{"formula": "Cu3Al", "sg": "P3m1, trigonal", "case": "(11-20) facet, 6.6 Å slab", "xc": "PET-MAD-S 1.6 (machine-learned potential)", "E_surf [J m-2]": 1.55}
{"formula": "BaMg2AuAg", "sg": "I4mm, tetragonal", "case": "(1 0 0) facet, 8.9 Å slab", "xc": "PBEsol", "E_surf [J m-2]": 0.76}